DFT results

## Ge at an Ti site in a-TiSi, arithmetic mean over sites
RPBE on r2SCAN geometries results
remark: not checked against measurements; a learned potential made the glass; some hops differ from the host atom's; sites were chosen for an easy hop of the host's atom
vacancy binding energy, Eb, with a neighbouring Ti vacancy (positive if attractive): -0.40 eV